First-principles data

When Ba3(AsO4)2 [R-3m] is calculated with DD-r2SCANH with spin-orbit coupling, the difference between the lowest direct and fundamental band gaps (E_dir − Eg) in DD-r2SCANH is 0.21 eV. When Cs2RbYBr6 [Fm-3m] is calculated with DD-r2SCANH with spin-orbit coupling, the difference between the lowest direct and fundamental band gaps (E_dir − Eg) in DD-r2SCANH is 0.00 eV. When orthorhombic NaKSe [No. 62] is calculated with DD-r2SCANH with spin-orbit coupling, the difference between the lowest direct and fundamental band gaps (E_dir − Eg) in DD-r2SCANH is 0.00 eV. When AgGaO2 [Pna21] is calculated with DD-r2SCANH with spin-orbit coupling, the difference between the lowest direct and fundamental band gaps (E_dir − Eg) in DD-r2SCANH is 0.07 eV.